Simulation summary

- InTaScC (No. 164), P3m1 order with 0% unlike pairs: RPBE (remark: doubtful: it includes the strain energy of another functional's geometry) energy per atom referenced to the P$\bar{6}$m2-ordered phase with 33% unlike pairs 74.44 meV/atom
- La2PtAgGe2 (P-6m2): PET-OMAD-S (machine-learned potential) lowest zone-center optical phonon frequency (negative if imaginary) 50.15 cm-1
- SbVS4 (P63/mmc), spins alternating (0001) planes: vdW-DF-cx magnetization M 0.00 μ_B/atom
- SnSi$_{2}$Ge$_{3}$ (No. 156), +0.8% uniaxial strain along [1-100]: PBE+SOC density of states N(E) averaged over approximately E$_{F}$ ± 0.2 eV 0.027 states/eV per atom
- NbFePb$_{2}$O$_{6}$ (No. 123), on the lattice of Ba2FeNbO6: r2SCAN meta-GGA magnetization M 0.48 μ_B/atom
- Sn$_{3}$CdS$_{2}$Se$_{2}$ (No. 166), +1% biaxial strain in the (0001) plane: DFT-LDA lattice strain Δd/d$_{0}$ of the (0001) planes -1.166 %
- Ag$_{3}$LiCl$_{2}$Br$_{2}$ (No. 99), -2% uniaxial strain along [100]: GFN1-xTB (tight binding) energy relative to the unstrained structure 0.515 meV/atom, uniaxial stress σ (positive in tension) -0.355 GPa
- FeCl2 (C2/m): HSEsol (remark: not the ground state) max. atomic spin moment m$_{s}$ 3.612 Bohr magnetons; vs experiment: FeCl2 (hexagonal, R-3m): ordered moment = 4.4 μB (for Fe, neutron diffraction)
- rutile VO2 (P42/mnm): DFT (PBEsol) magnetization M 0.33 μ_B/atom
- Co$_{7}$Fe$_{3}$ (No. 38), +1% biaxial strain in the (001) plane: DFT (PBEsol) density of states N(E) averaged over approximately E$_{F}$ ± 0.2 eV 1.236 states/eV per atom, spin polarization around the Fermi energy -46.77 %, max. atomic spin moment m$_{s}$ 2.370 Bohr magnetons, energy relative to the unstrained structure 1.877 meV/atom, mean in-plane stress σ$_{∥}$ (positive = tensile) 3.038 GPa
- Ga$_{6}$Zr$_{2}$C (No. 225): PET-OMat-S (machine-learned potential) average volume per atom 16.6 Å³/atom
- TaLaBa$_{2}$O$_{6}$ (No. 148), -2.25% uniaxial strain along [0001], other dimensions held: DFT (PBE) energy relative to the unstrained structure 4.994 meV/atom, uniaxial stress σ (positive in tension) -4.088 GPa